Q: What does transition-state theory on HSE06-D3(BJ)//r²SCAN+rVV10 give for the reaction O-H* + HfCp2Me2 → O-Hf(C5H5)2Me* + CH4 (HfCp2Me2 = bis(cyclopentadienyl)dimethylhafnium) on W native oxide, modeled as a-WO3 with 4.1 OH/nm² (1.46 nm² slab cell, gas phase at 10 Pa) (remark: r2SCAN+rVV10 missed its lab check on sticking probabilities; a lower path may exist; one patch of a glass that a learned potential made)?
A: The log10 of net reaction events per site per second at 150 °C, disregarding competing reactions is 4.1, the log10 of net reaction events per site per second at 250 °C, disregarding competing reactions is 4.1, the log10 of net reaction events per site per second at 350 °C, disregarding competing reactions is 4.0 and the log10 of net reaction events per site per second at 450 °C, disregarding competing reactions is 3.9.

Task: estimate the r²SCAN+rVV10 result for the etch step (*O)Si(CH3)3 + HF(g) → (*O)SiF(CH3)2 + CH4(g) (HF replacing CH3) on α-cristobalite SiO2(101) with 2.4 OSiMe3 and 2.4 OH per nm² (1.63 nm² cell).
Answer: ZPE correction to E_a (from the adsorbed state) -0.07 eV, ZPE correction to E_TS (referenced to separated reactants) 0.01 eV, ΔZPE of adsorption before reaction 0.08 eV and zero-point energy correction to the reaction energy, from separated reactants to separated products 0.03 eV

Task: estimate the hybrid DFT (HSE06) result for beta′-ZnAg (crystal structure from r2SCAN).
Answer: average carrier speed at the Fermi level 17.1 ×10⁵ m/s

Q: What does DFT (r2SCAN) give for Al-doped 3C-SiC (F-43m) with 6.25% of the C sites substituted (3.0×10²¹ cm⁻³) (periodically repeated neutral dopants, lattice constants fixed at the undoped r2SCAN values, no SOC) (remark: not checked against measurements; its carriers are neither clearly free nor bound; the valence band edge is ill-defined)?
A: The computed mean energy of the second-lowest minority-spin impurity band in the gap (above the valence band edge) is 1.31 eV, the computed bottom of the second-lowest minority-spin impurity band in the gap (above the valence band edge) is 0.94 eV, the computed top of the second-lowest minority-spin impurity band in the gap (above the valence band edge) is 1.66 eV, the filling of the second-lowest minority-spin impurity band in the gap is 55 %, the share on Al of the second-lowest minority-spin impurity band in the gap is 20 % and the projected weight on the aluminum dopant's neighbours of the second-lowest minority-spin impurity band in the band gap is 30 %.